HSE06 predicts that the sulfur-magnesium pair (S_{C}–Mg_{C}) in cubic diamond (C) (most stable configuration of each charge state) (remark: the spin is unsure) has a (+2/+1) thermodynamic transition level above the valence band edge of 0.26 eV, a pressure coefficient of ε(+2/+1) − EV of -8 meV/GPa and a pressure coefficient of the (+2/+1) transition level relative to the conduction band, as depth below the CBM of 13 meV/GPa. r2SCAN+rVV10 gives the etch step (*N)3SiF + HCl(g) → (*N)2SiClF + *NH (HCl breaking the Si-N back bond) on amorphous Si3N4 with NH2 and NH surface densities of 4.3 and 4.3 nm⁻² (attack on the 1.74 Å bond of the Si with pre-reaction bonds to F (1.61 Å) and N (1.74, 1.74, 1.75 Å), in a cell of 1.16 nm²) (remark: a proton is already shared or passed in the adsorbed state; one patch of a glass that a learned potential made; one site of one small amorphous model; the saddle covers only a later part of the step; the surface is metastable, as it has a lower form) a zero-point energy correction to the barrier relative to the adsorbed reactant of -0.02 eV.